Calculated properties

C2 Si1 Ta1 Ti2 (space group P-6m2) by r2SCAN -> lattice parameter a 3.104 angstrom, cell length c 17.66 angstrom, calculated density 7.412 g/cm^3, mean nearest-neighbour (NN) spacing 2.233 angstrom, smallest first-neighbour distance of silicon 2.658 angstrom, d_max from Si to its first coordination shell 2.693 angstrom
Ge1 Sb2 Se4 (space group I-4m2) by PBEsol (remark: doubtful: it includes the strain energy of another functional's geometry) -> formation enthalpy -0.17 eV per atom